Task: estimate the r2SCAN+rVV10 with HSE06 band edges result for monolayer LaOBr stacked on monolayer HgI2 (remark: this method failed a lab check: barrier for holes).
Answer: valence band step from LaOBr to HgI2 1.43 eV

Task: estimate the r2SCAN+rVV10 result for rhombohedral AgInO2(01-12) on orthorhombic GaO2H(100).
Answer: work of separation 0.694 J/m2, shortest nearest-neighbour distance across the interface 1.45 Å and interface dipole -0.585 eV

Q: What does DFT (r2SCAN) give for Ti6InSb (Pm-3)?
A: The adhesion work on the Cu(001) surface (r2SCAN meta-GGA) is 2.57 J/m2.

Q: What does r2SCAN+rVV10 give for trigonal NiTe2(0001) on orthorhombic BaZnOS(001) (remark: this method failed a lab check: work of separation)?
A: The work of separation is 0.352 J/m2.

Task: estimate the DFT (r2SCAN) result for rhombohedral ordered Zr0.625Ti0.375N (R-3m).
Answer: bulk modulus B0 266 GPa

Task: estimate the r2SCAN+rVV10 with HSE06 band edges result for a hexagonal Mo2GaC(0001) contact to tetragonal Ga2AsP(112) [zincblende (110)] (remark: this method failed a lab check: a barrier's change between two metals on one substrate).
Answer: n-type SBH 0.646 eV and p-type SBH 1.11 eV

Task: estimate the r2SCAN+rVV10 with HSE06 band edges result for an orthorhombic Ni2Si(100) contact to orthorhombic SrH2(100) (remark: this method failed a lab check: a barrier's change between two metals on one substrate).
Answer: n-type SBH 1.97 eV and p-type SBH 2.24 eV

Q: What does r2SCAN+rVV10 with HSE06 band edges give for Fm-3m K2O(111) on P4mm BaTiO3(110), fit 2?
A: The valence band step from BaTiO3 to K2O is 2.53 eV and the conduction band step from BaTiO3 to K2O is 2.46 eV.

Task: estimate the r2SCAN+rVV10 with HSE06 band edges result for a hexagonal MnAs(10-10) contact to tetragonal AlInP2(001) [zincblende (100)] (remark: this method failed a lab check: a barrier's change between two metals on one substrate).
Answer: n-type SBH 1.19 eV and p-type SBH 0.997 eV

Q: What does DFT (r2SCAN) give for the (113) surface of ZrCuGeSi (P4/nmm)?
A: The E_vac − EF is 4.07 eV.

Task: estimate the HSE06 + SOC result for a ZnO/Mg0.125Cd0.125Zn0.75O heterostructure, strained to In0.125Ga0.875N (10−10).
Answer: conduction band step from ZnO to Mg0.125Cd0.125Zn0.75O -0.114 eV, calculated band gap of ZnO 2.45 eV and calculated band gap of Mg0.125Cd0.125Zn0.75O 2.41 eV

Q: What does DFT (r2SCAN) give for La8PbGe5 (I-4)?
A: The atomic volume is 30.5 Å³/atom.